Compound  Symmetry  System  Theory  Remark  E_vac − E_CBM [eV]  lab value
aluminum orthotantalate  I4_1md, tetragonal  (1 1 0) facet, 6.9 Å film  r2SCAN  -  4.42  -
ordered TlCl0.5Br0.5  R-3m, rhombohedral  (11-20) facet, 6.8 Å film  PBEsol  -  3.50  -
ordered Si1.5Ge0.5C  Imm2, orthorhombic  (1 0 0) facet, 6.4 Å film  PBEsol  -  4.80  -
caesium triiodide  Pnma, orthorhombic  (0 0 1) facet, 15.7 Å film  HSE06  -  3.99  -
ordered Mg0.5Zn0.5O  P-6m2, hexagonal  (11-20) facet, 3.5 Å film  r2SCAN  -  2.99  -
bismuth selenide chloride  Pnma, orthorhombic  (0 0 1) facet, 11.7 Å film  HSE06@PBE  -  4.16  -
ordered Ge0.75Si0.25  R3m, rhombohedral  (11-20) facet, 9.8 Å film, hydrogen-capped  PBEsol+D3(BJ)-ATM  -  3.42  -
CsTlClI  P4mm, tetragonal  (1 1 0) facet, 17.1 Å film  HSE06@PBE  -  1.94  -
CuPt-ordered In0.5Ga0.5Sb  -  (11-20) facet, 9.1 Å film  PBE  -  3.95  -
matlockite-type BaFI  -  (1 0 0) facet, 11.5 Å film  PBE  -  0.89  -
antimony(III) selenide  Pnma, orthorhombic  two-dimensional (2D) nanosheet, 1 layer  LDA  -  4.70  Sb2Se3 (Pnma): electron affinity 4.15 eV
Al5GaN6  P31m, trigonal  (10-10) facet, 9.4 Å film  LDA  -  3.12  -
ZnGeBr6  R3, rhombohedral  two-dimensional (2D) nanosheet, 2 layers  LDA  -  5.81  -
Al2NP  P3m1  (11-20) surface, 7.0 Å film  r2SCAN  -  3.57  -
SiCO4  C222_1, orthorhombic  (1 1 0) facet, 9.0 Å film  HSE06  -  3.74  -
InGaSe2  P63mc  sheet, 2 layers  LDA  doubtful  4.46  -
berndtite (stannic sulfide)  P-3m1, trigonal  two-dimensional (2D) nanosheet, 4 layers  HSE06@PBE  -  4.97  SnS2 (P-3m1): electron affinity 4.16 eV (single crystal, 300 K, slight surface contamination, possible band bending, XPS and IPES)
rhombohedral Bi2Se3  R-3m  sheet, 3 layers  RPBE  -  4.96  -
W3S5Te  -  two-dimensional (2D) nanosheet  PBE  doubtful  3.30  -
Sb2SeTe2  C2/m  (010) surface, 4.2 Å film  PBEsol  -  3.59  -
ordered CdS0.5Se0.5  P3m1, trigonal  (11-20) facet, 8.4 Å film  SCAN  -  4.14  -
rubidium bromide  Pm-3m, cubic  (1 1 0) facet, 16.8 Å film  HSE06@PBE  -  1.07  -
germanium oxide  -  (0001) thin film, about 10 Å thick, with S for the outermost O  PBE  -  4.31  -
GeSiCSn  R3m, rhombohedral  (11-20) facet, 3.7 Å film  PBEsol  -  4.13  -